CoIrNbRu in Pmmm | MACE-MPA-0 (machine-learned potential) | E_form: -0.29 eV per atom
CoPdSi₂ in P2₁ | MACE-MPA-0 (machine-learned potential) | E_form: -0.45 eV per atom
HfLa₂MgO₆ in R3 | r2SCAN meta-GGA (remark: doubtful) | E_form: -3.62 eV per atom
Ge₃Si in I4̄2d | SevenNet-l3i5 (machine-learned potential) | E_form: 0.00 eV per atom
Ca3GaN in Pm-3m | rev-vdW-DF2 | E_form: -0.72 eV per atom
SrCa3Ag6In2 in Pm | PET-OMat-S (machine-learned potential) | E_form: -0.34 eV per atom
CrInRu₂ in R3̄m | optB88-vdW (remark: not the ground state; doubtful: it includes the strain energy of another functional's geometry) | E_form: 0.22 eV per atom
O₇Sb₂Zn₂ in C2/c | DFT (PBEsol) | E_form: -1.30 eV per atom
CrCu2ScN in P4/mmm | GAM (remark: doubtful) | E_form: 0.34 eV per atom
Fe₂NiPt₃ in C2/m | PET-OMat-S (machine-learned potential) | E_form: -0.21 eV per atom
Ge₄O₉Sn in C2 | r2SCAN+rVV10 | E_form: -1.75 eV per atom
CoMn₂Sn in F4̄3m | PET-OMat-S (machine-learned potential) | E_form: 0.03 eV per atom
CHf₂N₄ in P3̄m1 | r2SCAN meta-GGA | E_form: -1.39 eV per atom
B₂C₂Sr in I4/mcm | PET-MAD-S 1.6 (machine-learned potential) | E_form: -0.44 eV per atom
Ni₃Si₃Ti₂Zr in P3m1 | r2SCAN meta-GGA | E_form: -0.83 eV per atom
Hf₂PtS₆ in P3̄m1 | DFT-LDA (remark: doubtful: it includes the strain energy of another functional's geometry) | E_form: -1.32 eV per atom
Sn2Si3Ge3 in Pm | r2SCAN+rVV10 (remark: doubtful: it includes the strain energy of another functional's geometry) | E_form: 0.12 eV per atom
CuGa₅Te₈ in P4̄2m | PET-OMat-S (machine-learned potential) | E_form: -0.31 eV per atom
CaLa₂O₆Ti in R3̄ | HSE06 hybrid DFT | E_form: -3.44 eV per atom
Ge3Sn2SeTe4 in I4mm | optB88-vdW (remark: doubtful: it includes the strain energy of another functional's geometry) | E_form: -0.17 eV per atom
AlCuSeTe in Cc | DFT (PBEsol) | E_form: -0.43 eV per atom
NbIr in P4/mmm | HSE06 hybrid DFT | E_form: -0.65 eV per atom
S₂Se₂TiV in P3̄m1 | r2SCAN+D3(BJ) | E_form: -1.21 eV per atom
GeTi₂ in I4/mcm | r2SCAN meta-GGA | E_form: -0.62 eV per atom